Computed values

formula	system	theory	remark	Bader charge of the reacting Ti atom at the transition state [e]	Bader charge of the reacting N atom at the transition state [e]	Bader charge of the reacting C atom at the transition state [e]	Bader charge of the reacting H atom at the transition state [e]
bare TiN(100)	reaction Ta(NMe2)5 → C10H29N5Ta* + H* (by C-H scission, with the H going to the surface's N; Ta(NMe2)5 = pentakis(dimethylamido)tantalum), 1.16 nm² cell	r2SCAN+rVV10	crowded by its periodic images	1.82	-1.72	0.01	0.32